First-principles data

1. rhombohedral LaO₃Y [R3c]: the RPA on formation and cohesion (on PBEsol's orbitals) formation energy in the random phase approximation -3.68 eV/atom
2. tetragonal LiN₂Nb [I4₁/amd]: the RPA on formation and cohesion (on PBEsol's orbitals) formation energy in the random phase approximation -0.94 eV/atom
3. 2H-S₂Sn: the RPA on formation and cohesion (on PBEsol's orbitals) (remark: from white Sn) formation energy in the random phase approximation -0.52 eV/atom; vs experimental value: formation enthalpy = -40 kcal/mol, or -0.578 eV/atom (298 K)
4. orthorhombic Li₅Sn [Cmcm]: the RPA on formation and cohesion (on r2SCAN's orbitals) (remark: from white Sn) formation energy in the random phase approximation -0.33 eV/atom
5. B₂SiV₅ T2 phase: the RPA on formation and cohesion (on PBEsol's orbitals) formation energy in the random phase approximation -0.70 eV/atom, cohesive energy E_coh from ACFDT-RPA 5.76 eV/atom
6. hexagonal AsLaPt [P6₃/mmc]: the RPA on formation and cohesion (on PBEsol's orbitals) formation energy in the random phase approximation -1.35 eV/atom
7. orthorhombic SiTcV₂ [Ama2]: the RPA on formation and cohesion (on PBEsol's orbitals) formation energy in the random phase approximation -0.57 eV/atom, cohesive energy E_coh from ACFDT-RPA 5.88 eV/atom
8. chalcopyrite CuAlS2 [I-42d]: the RPA on formation and cohesion (on PBEsol's orbitals) formation energy in the random phase approximation -1.01 eV/atom, cohesive energy E_coh from ACFDT-RPA 3.95 eV/atom
9. trigonal SSeZr [P3m1]: the RPA on formation and cohesion (on PBEsol's orbitals) (remark: from hcp Zr) formation energy in the random phase approximation -1.61 eV/atom
10. B2 TcTi: the RPA on formation and cohesion (on PBEsol's orbitals) (remark: from hcp Ti) formation energy in the random phase approximation -0.46 eV/atom
11. hexagonal BSnTi₂ [P6₃/mmc]: the RPA on formation and cohesion (on PBEsol's orbitals) (remark: from hcp Ti and white Sn) formation energy in the random phase approximation -0.55 eV/atom
12. monoclinic Nb₂P₅ [C2/m]: the RPA on formation and cohesion (on PBEsol's orbitals) formation energy in the random phase approximation -0.65 eV/atom